Computed values

1. ordered Hf$_{0.5}$Zr$_{0.5}$O$_{2}$ (Pc), oxygen-site nitrogen, polar orthorhombic phase, Hf and Zr in alternate (001) planes, charge +2, spin 1/2, on the O site with 2 Hf and 1 Zr at a mean 2.11 Å, about C1 symmetry, nucleus: O with 2 Hf at 2.12 to 2.28 Å and 2 Zr at 2.16 to 2.20 Å, 2.52 Å from the atom with the most spin: PBEsol on HSE06 geometries isotropic ¹⁷O hyperfine coupling a -4.95 MHz, axial ¹⁷O hyperfine coupling b (A∥ = a + 2b) -2.93 MHz, quadrupole coupling eQVzz/h of ¹⁷O -1.43 MHz, net spin on the atom (in its Voronoi cell) 0.016 electrons
2. interstitial O in a-InGaZnO$_{4}$ at a reduced density of 4.75 g/cm³, charge -2, as an oxide ion, with O bonded to Ga at 1.88 Å, Zn at 1.94 Å, In at 2.11 Å, In at 2.28 Å: DFT-r2SCAN (remark: a learned potential made the glass) highest harmonic wavenumber of the defect's atoms, with the host held 633 cm-1, Bader charge of that O -1.30 e
3. amorphous Ga-Zn-O with Ga:Zn = 1:2, O atom (bonded to 1 Ga and 3 Zn; 3.25 Å from the defect) at an O vacancy (charge 0; the missing O was bonded to 2 Ga and 1 Zn; nearest metals Ga at 1.6 Å, Ga at 1.6 Å, Zn at 2.9 Å, Zn at 3.4 Å and Zn at 3.4 Å): DFT-r2SCAN (remark: such values missed their lab check; a learned potential made the glass; includes a lasting rearrangement of the glass) quadrupole coupling C_Q of ¹⁷O 3.07 MHz, field-gradient asymmetry η 0.40
4. loss of CH$_{3}$* from Al(CH$_{3}$)* to leave Al* on the Ru(10$\bar{1}$5) facet: rev-vdW-DF2 Al-C distance in the transition state (breaking bond) 2.52 Å, magnitude of the transition state's imaginary frequency (rigid slab) 108 cm-1, net Bader charge on the adsorbate in the transition state 0.97 e, zero-point correction to the forward barrier -0.03 eV
5. amorphous In-Ga-O with In:Ga = 3:1, O atom (bonded to 4 In; 3.80 Å from the defect) at interstitial H (charge +1; as a hydroxyl; nearest metals In at 2.5 Å, In at 2.7 Å, In at 2.7 Å, In at 2.9 Å and In at 3.0 Å): DFT-r2SCAN (remark: such values missed their lab check; a learned potential made the glass; includes a lasting rearrangement of the glass) quadrupole coupling C_Q of ¹⁷O -2.27 MHz, field-gradient asymmetry η 0.56
6. amorphous indium gallium zinc oxide with an atomic ratio of In:Ga:Zn = 2:3:1, O atom (neighbours Zn at 1.92 Å (which has 4 O), Ga at 2.12 Å (4 O), In at 2.15 Å (6 O), In at 2.25 Å (6 O); 2.8 Å from the defect) at an O vacancy (charge +1; the missing O was bonded to 1 In and 2 Ga; nearest metals Ga at 1.9 Å, In at 2.6 Å, Ga at 2.8 Å, In at 3.2 Å and Ga at 3.5 Å): HSE06 on r2SCAN geometries (remark: not checked against measurements; a learned potential made the glass; it may ionize in a larger cell; this form is never the stable one in HSE06) isotropic ¹⁷O hyperfine coupling -93.0 MHz, principal ¹⁷O hyperfine value (smallest in size) -88.0 MHz, principal ¹⁷O hyperfine value (middle in size) -88.0 MHz, principal ¹⁷O hyperfine value (largest in size) -102 MHz
7. ZrO$_{2}$:Ca (Pca2₁, 3.12% cation-site substitution, 1.56% of O sites vacant for charge balance), (111) film, equibiaxial strain -1%, one SQS realization, cell contents Zr$_{31}$CaO$_{63}$: r2SCAN+rVV10 (remark: not checked against measurements) calculated band gap (counting any defect levels) 3.90 eV
8. amorphous Ga-Zn-O with Ga:Zn = 2:1, Zn atom (neighbours O at 1.92, 1.93, 1.95 and 2.23 Å; nearest metal Ga at 2.93 Å; 3.97 Å from the defect) at an O vacancy (charge +1; the missing O was bonded to 3 Ga; nearest metals Ga at 1.5 Å, Ga at 2.0 Å, Ga at 2.9 Å, Zn at 3.4 Å and Ga at 3.5 Å): LAK on r2SCAN geometries (remark: not checked against measurements; a learned potential made the glass; the isotropic part lacks core polarization; this form is never the stable one in HSE06) isotropic ⁶⁷Zn hyperfine coupling 7.7 MHz, principal ⁶⁷Zn hyperfine value (smallest in size) 7.1 MHz, principal ⁶⁷Zn hyperfine value (middle in size) 7.5 MHz, principal ⁶⁷Zn hyperfine value (largest in size) 8.6 MHz
9. the gas-phase ion-pair formation e⁻ + MnCl3 → MnCl2⁺ + Cl⁻ + e⁻: CCSD(T)//ωB97X-D3(BJ) (remark: not checked against measurements; spin-contaminated) thermochemical threshold energy at 0 K 8.85 eV
10. clean Si(001)-(2×1) modelled with a four-dimer supercell, reaction Si2H6(g) → Si2H5* + H* (dissociative adsorption) at the two atoms of one dimer (bare Si and bare Si), 1.18 nm² supercell: transition-state theory on HSE06-D3(BJ)//r2SCAN+rVV10 (remark: r2SCAN+rVV10 missed its lab check on barriers) log10 of the rate constant of crossing the barrier in s⁻¹ (from the adsorbed state, 1000 °C) 11.5
11. Me-amd loss from adsorbed Al(Me-amd)(CH$_{3}$), giving Al(CH$_{3}$)* + Me-amd*, on Al/Ir-terminated IrAl(110), Me-amd: N,N'-dimethylacetamidinate: rev-vdW-DF2 (remark: this method puts whole depositions too far uphill) reaction energy (each species adsorbed separately) -0.04 eV
12. rutile tin(IV) oxide (P4$_{2}$/mnm), tin-site titanium: DFT-r2SCAN unpaired electrons (charge +1) 1, unpaired electrons (charge 0) 0.0
13. clean copper (111) surface, reaction [C4H9S]* + Hf(OtBu)4 → OtBu* + [C4H9S]Hf(OtBu)3* (Hf(OtBu)4 = tetrakis(tert-butoxo)hafnium) at a full inhibitor layer of butanethiol (bound by BuSH → C4H9S* + ½ H2; 6.1 per nm²), less one molecule per cell,, 1.48 nm² supercell, gas pressure 10 Pa: transition-state theory on optB88-vdW//r2SCAN+rVV10 (remark: not checked against measurements; a higher saddle may lie on the way; a surface atom is drawn up, over an unknown barrier; an inhibitor lifts off the surface, over an unknown barrier; an unconfirmed saddle; with estimated vibrations) log10 of the rate constant of the reaction from the adsorbed state in s⁻¹ (250 °C) -9.6
14. CH$_{2}$N* dissociation to CH$_{2}$* + N* on the RhAl(110) surface exposing both Al and Rh: harmonic transition-state theory on r2SCAN+rVV10//rev-vdW-DF2 (remark: the same calculation in rev-vdW-DF2 missed its lab check on barriers) log10 of the forward rate constant in s⁻¹ (200 °C) -10.2, log10 of the forward rate constant in s⁻¹ (300 °C) -6.1, log10 of the forward rate constant in s⁻¹ (400 °C) -3.1, log10 of the backward rate constant in s⁻¹ (300 °C, per site at unit coverages) 1.3
15. amorphous indium gallium zinc oxide with an atomic ratio of In:Ga:Zn = 2:2:1, Ga atom (bonded to 4 O at 1.82 to 1.97 Å), quenched sample no. 4, free of defects: HSE06 on r2SCAN geometries (remark: such values missed their lab check; a learned potential made the glass) quadrupole coupling C_Q of ⁷¹Ga 32.2 MHz
16. splitting of the silicon model compound SiH$_{2}$(OH)-SiF$_{3}$ at the Si-Si bond by the F⁻ anion in water, 3 added explicit waters, c(etchant) = 1 mol/L, along the associative path: ωB97M-V/SMD//B3LYP-D4 (remark: this method missed its lab check) Gibbs energy barrier at 25 °C (largest rise from the reactants or any minimum reached first) 24.8 kJ/mol, log10 of the Eyring rate per bond in s⁻¹ (25 °C, 1 mol/L of etchant) 8.5, log10 of the second-order Eyring rate constant per bond in L mol⁻¹ s⁻¹ (25 °C, dilute limit) 8.5
17. O⁻ + In(OH)⁺ ion-pair channel of gas-phase InO(OH) under electron impact: ωB97M-V//ωB97X-D3(BJ) (remark: not checked against measurements) thermochemical threshold energy at 0 K 9.86 eV
18. gaseous CHF2CHF2, name: 1,1,2,2-tetrafluoroethane: ωB97M-V//ωB97X-D3(BJ) (remark: unsure, as CCSD(T) disagrees) vertical ionization energy 12.70 eV
19. initially bare InP(110), after adsorbing 10.9 Cl per nm², removal of one surface atom as InCl3(g), 1.47 nm² cell: rev-vdW-DF2//r2SCAN+rVV10 (remark: not checked against measurements; a rebuilt layer, which a real surface needn't reach; an upper bound) removal energy (at the easiest site found, with any ligands taken from the surface) 1.98 eV
20. bare C54-TiSi2(001), etch step Cl2(g) → 2 Cl (each on 1 Ti) (Cl2 breaking its Cl-Cl bond), 1.57 nm² supercell: r2SCAN+rVV10 (remark: not checked against measurements; the surface is metastable, as it has a lower form) reaction energy (from the separated reactants to the product) -5.99 eV
21. gaseous V(SH)3, name: tris(sulfanyl)vanadium: ωB97M-V without VV10//ωB97X-D3(BJ) (remark: not checked against measurements) mean static electronic polarizability 15.9 Å³
22. CHCHCCH* decomposition to C$_{2}$H$_{2}$* + CHC* on an Si-terminated IrSi(011) slab with axes labelled so that b < a < c: harmonic transition-state theory on optB88-vdW//rev-vdW-DF2 (remark: the same calculation in rev-vdW-DF2 missed its lab check on barriers) log10 of the forward rate constant in s⁻¹ (200 °C) -11.0, log10 of the forward rate constant in s⁻¹ (300 °C) -6.7, log10 of the forward rate constant in s⁻¹ (400 °C) -3.6, log10 of the backward rate constant in s⁻¹ (300 °C, per site at unit coverages) 2.0
23. polar o-ZrO$_{2}$ co-doped on the cation sublattice with Sc (12.5%) and Nb (12.5%), stress-free, single Zr$_{24}$Sc$_{4}$Nb$_{4}$O$_{64}$ special quasirandom structure, collective polarization reversal through the Pbcm intermediate with oxygen crossing the cation planes: r2SCAN+rVV10 (remark: this method missed its lab check; real films switch at far lower fields) intrinsic coercive field from the path's steepest slope (forward) 14.2 MV/cm, intrinsic coercive field from the path's steepest slope (backward) 13.6 MV/cm
24. H-covered GaN(0001)-2×2 with N adatoms, reaction In(CH3)3(g) + H* → In(CH3)2* + CH4(g) (exchange with a surface group; the molecule's C atom bonds to the surface group's H atom, and the rest of the molecule stays on the surface) at a surface N adatom, 1.05 nm² cell: RPBE//r2SCAN+rVV10 (remark: not checked against measurements) adsorption energy before reaction (negative if bound) 0.03 eV, reaction energy (from the separated reactants to the separated products) -0.42 eV, reaction energy (from the separated reactants to the adsorbed products, before desorption) -0.30 eV, desorption energy of the gaseous product -0.12 eV
25. the gas-phase dissociative ionization e⁻ + MoMeCl → MoMe + Cl⁺ + 2 e⁻: PBE0-D3(BJ)//ωB97X-D3(BJ) (remark: not checked against measurements) thermochemical threshold energy at 0 K 16.97 eV
26. cyclopentadiene adsorbed on Al/Co-terminated CoAl(110): RPBE//rev-vdW-DF2 (remark: the same calculation in rev-vdW-DF2 missed its lab check) adsorption energy (negative if bound) -0.71 eV, formation energy (against CH4(g) and H2(g)) 5.79 eV
27. gas-phase reaction ZrCp(NMe2)3 + H2O → Zr(NMe2)3(OH) + CpH: transition-state theory on ωB97M-V//PBE0-D3(BJ) (remark: not checked against measurements; the barrier from the reactants' complex may be much higher) log10 of the rate per molecule in s⁻¹ under 100 Pa of the co-reactant (200 °C) -6.6, log10 of the rate per molecule in s⁻¹ under 100 Pa of the co-reactant (300 °C) -5.0, log10 of the rate per molecule in s⁻¹ under 100 Pa of the co-reactant (400 °C) -3.9
28. alpha-aluminum(III) oxide (R$\bar{3}$c), oxygen-site selenium, spin state with total moment 0 μB for defect charge +2 and 1 μB for defect charge +1: HISS + one-dimensional multiphonon theory with HSE06 coupling (remark: one charge is never the lowest (negative U); a lower electronic state was found; one vibration describes it poorly; such values missed their lab check badly, and real capture can be far faster) direct multiphonon capture cross-section at 300 K (hole capture at charge +1) 1.8e-18 cm²
29. a 4-atom Ag cluster on bare GaAs(110), unreacted with the surface: DFT-PBEsol (remark: the same calculation in r2SCAN+rVV10 missed its lab check; the flat form isn't level) energy of the heaped or upright form less the flat-lying form 1.13 eV
30. gas-phase oxidative addition of NH$_{3}$ to Pt(CH$_{3}$)$_{2}$(CO)$_{2}$ to form PtH(CH$_{3}$)$_{2}$(NH$_{2}$)(CO)$_{2}$: transition-state theory with Eckart tunneling on ωB97M-V//ωB97X-D3(BJ) (remark: this method missed its lab check on rates; may be far slower at low pressure) log10 of the rate constant in cm³ molecule⁻¹ s⁻¹ (100 °C, high-pressure limit) -52.5, log10 of the rate constant in cm³ molecule⁻¹ s⁻¹ (200 °C, high-pressure limit) -44.3, log10 of the rate constant in cm³ molecule⁻¹ s⁻¹ (300 °C, high-pressure limit) -38.9, log10 of the rate constant in cm³ molecule⁻¹ s⁻¹ (400 °C, high-pressure limit) -35.0
31. NiSi2 (Fm-3m), free-standing 1.24 nm thick (111) film, 12 atomic layers, both faces Si-terminated and cut 0.78 Å above the next Ni layer, with 8 H atoms/nm² adsorbed in an ordered layer on the top face: RPBE on rescaled r2SCAN geometries density of states at the Fermi level (per atom of the conductor) 0.320 states/(eV atom)
32. amorphous SiO2 with 4.1 OH per nm², band of the C-H stretch of CH2 bonded to C and N (the higher in wavenumber of 2 such; one mode per cell) at the reacting site before the step O-H* + O-Hf(NEtMe)3* → (O)2Hf(NEtMe)2* + HNEtMe (earlier: Hf(NEtMe)4 binds at O-H and loses NEtMe as HNEtMe), 1.5 nm² cell: r2SCAN+rVV10 (remark: not checked against measurements; one small patch, and a learned potential made the glass) infrared intensity (per cell, field normal to the surface) 6.7 km/mol